DFT results

LDA run on O7 Sc1 Si2 Y1 [C2, #5] finished: lattice parameter along the a axis = 6.642 angstrom, unit-cell parameter b = 8.577 angstrom, lattice parameter c = 4.663 angstrom
PBEsol run on C, Ge substituting for C in a sheet, 1 in 32 finished: theoretical maximum gap around the Fermi energy = 0.427 eV, theoretical energy gap between occupied and unoccupied states = 0.427 eV
PBEsol run on Pb4Zr2TiSnO12 [I4mm] finished: formation energy = -2.2 eV per atom
rSCAN run on (0 1 0) ordered AlP0.75As0.25 surface [Cm, #8], 7.8 Å film (remark: doubtful: it includes the strain energy of another functional's geometry) finished: specific surface energy = 1.0 J/m2